Simulation summary

formula	symmetry	method	result
hexagonal La3AlTiSe7	P63	r2SCAN+rVV10	magnetic polarization J 0.076 T
Cs2CuF5	P4/mmm	r2SCAN shifted to the HSE06 gap	refractive index for 589 nm light polarised normal to the c axis 1.54; real part of the refractive index for E ∥ c at 589 nm 1.70
tetragonal Ra2Cu2AmNbO8	P4/mmm	r2SCAN+U	average Bader charge of Ra 1.63 e; average Bader charge of Cu 1.04 e; average Bader charge of Am 2.13 e; average Bader charge of Nb 2.85 e; average Bader charge of O -1.29 e
trigonal K3HgZn2F9	P-3m1	r2SCAN meta-GGA	Vzz at the Zn nucleus 0.33 ×10²¹ V/m²; electric field gradient asymmetry η at the zinc nucleus 0.00; absolute value of eQV_zz/h at the zinc nucleus 0.984 MHz; highest NQR transition frequency for Zn 0.295 MHz
Mg6Ga5Bi	Cmmm	r2SCAN meta-GGA	average volume per atom 19.9 A^3/atom
monoclinic Cu2(AsO4)Cl	P21/m	r2SCAN+U	TN 24 K; molecular-field ordering temperature 51 K; asymptotic Curie temperature -24 K
NaInNpBr6	P-31c	r2SCAN+rVV10	average volume per atom 34.9 A^3/atom
triclinic La3InCrS7	P1	r2SCAN meta-GGA	barycentre of the filled part of the In 5s band referenced to the valence band edge Ev -7.69 eV; occupation n_5p per In atom 1.5; occupation n_3p per S atom 4.7; barycentre of the filled part of the S 3p band referenced to the valence band edge Ev -3.42 eV
monoclinic RbK3Sb2O5	Cm	r2SCAN meta-GGA	avg. Bader vol. (Rb) 27.4 Å^3; avg. Bader vol. (K) 20.6 Å^3; avg. Bader vol. (Sb) 28.1 Å^3; avg. Bader vol. (O) 19.0 Å^3
orthorhombic BaLaMg2	Pmm2	r2SCAN meta-GGA	DOS(EF) 0.79 per eV per atom
RbPuBr5	C2/c	r2SCAN+rVV10	shortest Pu–Br bond length 2.69 Å; shortest Rb–Br bond length 3.41 Å
Ca2Ru2B2C	C2/m	r2SCAN meta-GGA	incompressibility 87 GPa